Formula  Symmetry  System  observed  Method  Result
Ac$_3$SbSe$_3$  R3c  -  -  HSEsol  total magnetic moment per atom 0.00 μB/atom
BeCO3  P3121  -  -  DD-RSH-CAM  theoretical difference between the lowest direct and fundamental band gaps (E$_{dir}$ − E$_g$) in DD-RSH-CAM 0.20 eV
cubic Rb3Bi  Fm-3m  -  density = 4.27 g/cm³ (cubic, X-ray density)  r2SCAN+rVV10  density ρ 4.40 g/cm3; atomisation energy per atom 1.74 eV/atom
LiFeP  P4/nmm  no spin  -  DFT (r2SCAN)  compression modulus 84 GPa
Ga$_3$MgNi$_4$  Im$\bar{3}$m  -  -  DFT (r2SCAN)  volume per atom 12.2 A^3/atom
Co$_4$S$_5$Zn  Cmc2$_1$  -  -  r2SCAN+rVV10  volume per atom 18.2 A^3/atom
TiTaB4  Immm  -  -  DFT (r2SCAN)  density ρ 8.54 g/cm3; energy above the convex hull of competing phases 4 meV/atom; atomisation energy per atom 7.17 eV/atom; Fermi-level density of states 0.23 per eV per atom
FeO$_8$Sb$_2$V  Pmm2  -  -  r2SCAN+U  total magnetic moment per atom 0.00 μB/atom
AlBeCrO$_4$  Pnma  -  -  r2SCAN+U  ΔE$_f$ -2.93 eV/atom
CsNiTe  Pnma  -  -  DFT (r2SCAN)  ΔE$_f$ -0.62 eV/atom
As$_2$BaPdRh  I4/mmm  -  -  DFT (r2SCAN)  density ρ 7.50 g/cm3; atomisation energy per atom 4.35 eV/atom; Fermi-level density of states 0.472 per eV per atom
Cl$_4$CsMn  R$\bar{3}$  -  -  DFT-PBE  volume per atom 32.5 A^3/atom
CoMgSi  Cmcm  -  -  DFT (r2SCAN)  density ρ 4.67 g/cm3; energy above the convex hull of competing phases 58 meV/atom; Fermi-level density of states 0.42 per eV per atom
BC$_3$Ce  Cmmm  -  -  DFT-PBE  total magnetic moment per atom 0.00 μB/atom
BeN$_2$Zr  P3m1  -  -  DFT (r2SCAN)  density ρ 5.00 g/cm3; energy above the convex hull of competing phases 192 meV/atom; atomisation energy per atom 6.14 eV/atom
Rb2PtAs2  Cmcm  -  -  HSEsol  volume per atom 30.0 A^3/atom
BBeMo  P$\bar{6}$m2  -  -  DFT (r2SCAN)  shear modulus μ 212.3 GPa; Young's modulus of elasticity 502 GPa
Hf$_5$O$_{13}$Sc$_2$  P1  -  -  DFT-PBE  density ρ 8.51 g/cm3; energy above the convex hull of competing phases 62 meV/atom; atomisation energy per atom 7.47 eV/atom
BMg$_2$NbO$_6$  R3  -  -  r2SCANh  theoretical smallest valence-to-conduction band separation at the same k-point 5.91 eV; density ρ 4.10 g/cm3
Cl$_4$NbO$_4$Re  Cm  -  -  r2SCAN+rVV10  theoretical monolayer E$_g$,dir − E$_g$ 0.01 eV; monolayer ionization potential 8.35 eV; work function difference ΔΦ between the two faces of a free-standing layer 0.00 eV; theoretical bulk-to-monolayer band-gap widening 0.17 eV; net magnetic moment per unit area of a freestanding monolayer 0 μB per nm²
CdCu$_3$O$_{12}$Ti$_4$  Im$\bar{3}$  -  -  DFT-PBE  total magnetic moment per atom 0.00 μB/atom
Cd$_2$K$_2$O$_3$  P2$_1$/c  -  -  DFT-PBE  ΔE$_f$ -1.12 eV/atom
MgI$_2$ (magnesium iodide)  Fd$\bar{3}$m  -  -  HSE06's gap, shifted by Allen-Heine-Cardona theory (PBEsol) and a learned potential's expansion (of a structure that only it relaxed)  theoretical band gap at 300 K 3.97 eV
In$_3$S$_4$Ta  I$\bar{4}$3m  -  -  r2SCAN+rVV10  density ρ 5.04 g/cm3; energy above the convex hull of competing phases 217 meV/atom; atomisation energy per atom 4.22 eV/atom
PbFCl-type barium hydride chloride  -  -  density = 4.15 g/cm³ (PbFCl type)  DFT-PBE  density ρ 4.07 g/cm3; energy above the convex hull of competing phases -29 meV/atom; atomisation energy per atom 3.48 eV/atom
Gd$_3$NO$_3$  Cmcm  -  -  DFT (r2SCAN)  density ρ 8.58 g/cm3; energy above the convex hull of competing phases 93 meV/atom; atomisation energy per atom 6.70 eV/atom
As$_7$Rb$_3$  P2$_1$  -  -  DD-RSH-CAM with spin-orbit coupling  theoretical electronic band gap 2.41 eV
Bi$_2$Mn$_2$Sr  I4/mmm  -  -  r2SCAN+rVV10  density ρ 7.36 g/cm3; energy above the convex hull of competing phases 34 meV/atom; atomisation energy per atom 3.24 eV/atom
CuO$_6$Sr$_2$Ta  I4/m  -  -  DFT (r2SCAN)  volume per atom 12.5 A^3/atom
Li3TaS4  P63mc  -  -  DFT (r2SCAN)  density ρ 3.08 g/cm3; atomisation energy per atom 4.41 eV/atom
BiFTe  P6$_3$mc  -  -  r2SCAN+rVV10  density ρ 7.32 g/cm3; energy above the convex hull of competing phases 120 meV/atom; atomisation energy per atom 3.20 eV/atom
AsCFe$_2$Th  Cmcm  -  -  DFT (r2SCAN)  ΔE$_f$ -0.45 eV/atom